First-principles data

compound & case & functional & remark & Bader atomic charge q(Ta) in the electronic ground state [e] & Q_Bader of Ta (final state, incl. core-hole charge) [e] \\
\hline
clean, distorted cubic TaN(100) surface & surface Ta atom (bonded to 5 N, and to Xe of the adsorbate; 0.7 Å below the adsorbate-free surface's top heavy atom) beside reacted XeF2 (split into Xe (on Ta) and 2 × F (on Ta)), adsorbate coverage of 0.65 per nm² & r2SCAN on r2SCAN+rVV10 geometries & the thin slab distorts; the surface is metastable, as it has a lower form; other products may be lower & 1.84 & 1.34 \\